Simulation summary

Q: What does r²SCAN give for Dy1 Si1 Ti1 (space group P4/nmm)?
A: The cell volume per atom is 20.5 Å3/atom.

Task: estimate the r²SCAN+rVV10 result for Ge3 Mn5 (space group P6₃/mcm).
Answer: ΔHf -0.22 eV atom⁻¹

Task: estimate the HSE06 result for Ga1 La1 O5 Sr2 (space group Fmmm).
Answer: net magnetic moment μ 0.00 μB/atom

Q: What does r²SCAN give for the (114) surface of Ba1 Bi2 Zn1 (space group I4/mmm)?
A: The γ_surf is 0.48 J/m².

Task: estimate the r²SCAN result for the (110) surface of Pr1 Pt1 Si1 (space group I4₁md).
Answer: γ_surf 1.27 J/m²

Task: estimate the r²SCAN+U result for the (10-1) surface of Mg5 O6 V1 (space group C2/m).
Answer: γ_surf 1.14 J/m²

Q: What does r²SCAN give for Fe13 Ir3 (space group Pm-3m)?
A: The cell volume per atom is 12.4 Å3/atom.

Experiment gives NdBi (Fm-3m) a formation enthalpy of -53.2 kcal/mol (NaCl type).
Task: estimate the r²SCAN+rVV10 result for rock-salt NdBi.
Answer: ΔHf -1.21 eV atom⁻¹

Q: What does HSE06+MBD-FI (on r²SCAN+rVV10's structures) give for Nb2 Ni1 Se4 (space group P-3m1) (scheme: MBD-FI, parts: layers)?
A: The exfoliation energy E_exf from HSE06 with the MBD-FI dispersion correction is 25.4 meV Å⁻².

Q: What does the Bethe-Salpeter equation (on r²SCAN's bands, from HSE06's gap) give for Al1 O3 Sn1 (space group P-31m) (gap: HSE06)?
A: The excitation energy of the lowest bright exciton (using the HSE06 band gap) is 3.13 eV.

Task: estimate the r²SCANh result for the neutral Se vacancy (V_Se) in Be1 Hg1 Se2 (space group I-42d) (selenium-rich environment).
Answer: formation energy 2.18 eV

Q: What does r²SCAN give for the (01-12) surface of 1:2 ordered perovskite Ba₃MgNb₂O₉ (remark: may be polar)?
A: The γ_surf is 1.62 J/m².

Task: estimate the r²SCAN result for Au1 Ge17 N18 Zr36 (space group P-6m2).
Answer: net magnetic moment μ 0.00 μB/atom

Task: estimate the r²SCAN result for cubic LaTiO3 (space group Pm-3m).
Answer: ΔHf -3.48 eV atom⁻¹

Task: estimate the r²SCAN result for Sc3Te2Se (space group C2/m).
Answer: crystal density 5.46 g/cm³, formation energy ΔEcp relative to the most competing phases 63 meV per atom, cohesion energy 4.64 eV atom⁻¹ and Fermi-level density of states 0.40 per eV per atom

Q: What does r²SCAN+rVV10 give for Pb27 Sn8 Te36 V1 (space group Pmm2)?
A: The crystal density is 7.72 g/cm³ and the cohesion energy is 3.30 eV atom⁻¹.

Q: What does r²SCAN give for Re1 Rh2 Ti3 (space group P-3m1)?
A: The shear modulus is 83 GPa and the modulus of elasticity is 221 GPa.

Task: estimate the r²SCAN result for the (010) surface of C4 O3 Ti8 (space group C2/m).
Answer: γ_surf 1.69 J/m²

Q: What does r²SCAN give for the (001) surface of Cd1 Hg1 Mg2 S4 (space group I-42m)?
A: The γ_surf is 0.48 J/m².

Q: What does HSE06 with spin-orbit coupling where it matters, at 300 K give for Ba8 Nb4 O24 Ti3 (space group P3m1)?
A: The electron density-of-states effective mass (HSE06) is 1.38 m0.

Task: estimate the r²SCAN result for the (11-20) surface of Mg2PtCu3 (space group R-3m).
Answer: γ_surf 1.50 J/m²

Q: What does r²SCAN give for Cd1 Pd12 Zr3 (space group P4/mmm)?
A: The cell volume per atom is 16.0 Å3/atom.

Q: What does r²SCAN give for C4 Hf3 Ta1 (space group R-3m)?
A: The ΔHf is -1.01 eV atom⁻¹.

Task: estimate the r²SCAN+rVV10 result for the (110) surface of Te17Se12 (space group P1).
Answer: γ_surf 0.26 J/m²

Q: What does r²SCAN give for the neutral Pb vacancy (V_Pb) in minium (Pb₃O₄) (lead-rich environment)?
A: The formation energy is 5.34 eV.

Task: estimate the r²SCAN+rVV10 result for C₂H₄O₂SeS (space group Pc).
Answer: calculated energy gap 3.28 eV

Q: What does HSEsol give for Th2S3-type Ti₂O₃ (space group Pnma)?
A: The net magnetic moment μ is 0.00 μB/atom.

Task: estimate the r²SCAN result for the (01-15) surface of Cd2 Ni1 Rh3 (space group R-3m) (spin-paired calculation).
Answer: γ_surf 1.65 J/m²

Q: What does r²SCAN give for Ca5 Ce1 Pd6 (space group Amm2)?
A: The ΔHf is -0.70 eV atom⁻¹.

Q: What does G₀W₀@r²SCAN give for Ca1 O3 Sn1 (space group Pnma)?
A: The calculated direct–fundamental quasiparticle gap difference (G₀W₀, electron–hole interaction neglected) is 0.11 eV.

Task: estimate the RPBE result for the (10-10) surface of CaCu5-type LaNi₅ (slab: large).
Answer: adsorption energy of H₂O calculated with the RPBE functional -0.44 eV

Task: estimate the r²SCAN result for the neutral N vacancy (V_N) in B1 N2 Na3 (space group P2₁/c) (nitrogen-rich environment).
Answer: formation energy 3.46 eV